{"compound": "Hf3ZrSSe7", "space_group": "Cm", "system": "sheet, 2 layers", "method": "PBE", "VBM depth below vacuum [eV]": 5.68}
{"compound": "Al3PAsSb", "space_group": "Imm2", "system": "(010) surface, 8.2 Å film", "method": "PBEsol", "VBM depth below vacuum [eV]": 4.97}
{"compound": "chalcopyrite copper aluminum telluride(110)", "system": "4.2 Å film", "method": "PBEsol", "VBM depth below vacuum [eV]": 5.48}
{"compound": "hexagonal-diamond germanium(112̄0)", "space_group": "#194", "system": "8.0 Å film, hydrogen-capped", "method": "r2SCAN", "VBM depth below vacuum [eV]": 4.75}